RbScF2BrCl (I4/mmm)
functional: PET-MAD-S 1.6 (machine-learned potential)
GH: 21.74 GPa
Hill Young's modulus EH: 55.59 GPa
highest Γ-point phonon frequency of the simulation cell: 560.2 cm⁻¹
energy of mixing ΔE_mix (reference states: RbScF2Cl2 and RbScF2Br2, both in space group P4/mmm): 4.927 meV atom⁻¹
Hill-averaged Poisson ratio: 0.279
vL (polycrystal): 4.686 km s⁻¹

V4NiGa (Cmmm)
functional: MACE-MPA-0 (machine-learned potential)
remark: doubtful: the cell is unstable against strain in DFT
GH: 44.72 GPa
Hill Young's modulus EH: 121.9 GPa
Hill-averaged Poisson ratio: 0.363
vL (polycrystal): 5.493 km s⁻¹
isotropic aggregate VS: 2.549 km s⁻¹
θD^el: 360.2 K

VNb3C2N2 (P4/mmm)
functional: PET-OMat-S (machine-learned potential)
GH: 141.8 GPa
Hill Young's modulus EH: 365.0 GPa
elastic tensor component C11: 589.9 GPa
elastic tensor component C12: 142.4 GPa
elastic tensor component C13: 129.5 GPa
elastic tensor component C33: 586.0 GPa

As4Se3 (R-3m)
functional: rVV10
GH: 26.66 GPa
Hill Young's modulus EH: 66.73 GPa
elastic tensor component C11: 108.4 GPa
elastic tensor component C12: 30.36 GPa
elastic tensor component C13: 30.02 GPa
elastic tensor component C33: 44.17 GPa

TiMnRhGe (F-43m)
functional: LDA
GH: 110.4 GPa
Hill Young's modulus EH: 287.7 GPa
elastic tensor component C11: 400.7 GPa
elastic tensor component C12: 164.8 GPa
elastic tensor component C44: 105.6 GPa
Hill-averaged Poisson ratio: 0.303

PdAuCu2 (R3m)
functional: PET-OMat-S (machine-learned potential)
GH: 40.26 GPa
Hill Young's modulus EH: 110.6 GPa
elastic tensor component C11: 212.8 GPa
elastic tensor component C12: 120.3 GPa
elastic tensor component C13: 105.5 GPa
elastic tensor component C33: 220.5 GPa

ordered Zr0.5Ti1.5Ge (I4mm)
functional: PET-OMAD-S (machine-learned potential)
GH: 55.20 GPa
Hill Young's modulus EH: 143.8 GPa
elastic tensor component C11: 153.7 GPa
elastic tensor component C12: 117.7 GPa
elastic tensor component C13: 76.72 GPa
elastic tensor component C33: 248.4 GPa

Ga4PAsSb2 (Pmm2)
functional: AM05
GH: 36.29 GPa
Hill Young's modulus EH: 90.19 GPa
Hill-averaged Poisson ratio: 0.243
HV (empirical estimate): 5.479 GPa
vL (polycrystal): 4.559 km s⁻¹
isotropic aggregate VS: 2.658 km s⁻¹